When an Y3Au2/InP (001) Schottky junction is calculated with DFT (r2SCAN), the interfacial energy σ is -1.64 J m⁻². When a Cd/AlGaAs2 (110) Schottky junction is calculated with DFT (r2SCAN), the interfacial energy σ is 0.64 J m⁻². When LuB2 on β-Ga2O3(001) is calculated with DFT (r2SCAN), the interfacial energy σ is -2.57 J m⁻². When an Yb/BeTe (001) Schottky junction is calculated with DFT (r2SCAN), the interfacial energy σ is -2.15 J m⁻². We ran DFT (r2SCAN) on a K/InAlAs2 (001) Schottky junction and found that its interfacial energy σ is -0.26 J m⁻². When an Yb/GaSb (110) Schottky junction is calculated with DFT (r2SCAN), the interfacial energy σ is -3.05 J m⁻². When a VNi3/α-Ga2O3 (0001) Schottky junction is calculated with DFT (r2SCAN), the interfacial energy σ is 1.76 J m⁻². We ran DFT (r2SCAN) on an Yb3Si5/ZnTe (001) Schottky junction and found that its interfacial energy σ is 0.49 J m⁻². We ran DFT (r2SCAN) on a Sr/InAlAs2 (001) Schottky junction and found that its interfacial energy σ is -2.90 J m⁻². We ran DFT (r2SCAN) on TiCo2 on 4H-SiC(000-1) and found that its interfacial energy σ is 1.27 J m⁻². We ran DFT (r2SCAN) on an ErPt3/4H-SiC (000-1) Schottky junction and found that its interfacial energy σ is 0.98 J m⁻². We ran DFT (r2SCAN) on a Pt/H-terminated diamond (001) Schottky junction and found that its interfacial energy σ is 1.94 J m⁻². We ran DFT (r2SCAN) on TiZn3 on CdZnTe2(001) and found that its interfacial energy σ is 0.87 J m⁻². When Yb3Si5 on InAs(110) is calculated with DFT (r2SCAN), the interfacial energy σ is -0.14 J m⁻². We ran DFT (r2SCAN) on an ErPt3/Si (110) Schottky junction and found that its interfacial energy σ is -0.51 J m⁻². We ran DFT (r2SCAN) on an Yb3Si5/AlP (001) Schottky junction and found that its interfacial energy σ is 0.04 J m⁻². When a VSn2/ZnO (000-1) Schottky junction is calculated with DFT (r2SCAN), the interfacial energy σ is -0.94 J m⁻². When a TiFe2/Ge (001) Schottky junction is calculated with DFT (r2SCAN), the interfacial energy σ is 0.61 J m⁻². When an Er5Si3/ZnO (0001) Schottky junction is calculated with DFT (r2SCAN), the interfacial energy σ is -4.38 J m⁻². We ran DFT (r2SCAN) on a TaN/BeTe (001) Schottky junction and found that its interfacial energy σ is 0.11 J m⁻². When a HfGe2/InGaAs2 (001) Schottky junction is calculated with DFT (r2SCAN), the interfacial energy σ is -0.23 J m⁻². We ran DFT (r2SCAN) on a Ru2P/InGaP2 (110) Schottky junction and found that its interfacial energy σ is 0.56 J m⁻². We ran DFT (r2SCAN) on Yb on F-terminated diamond(001) and found that its interfacial energy σ is -3.57 J m⁻².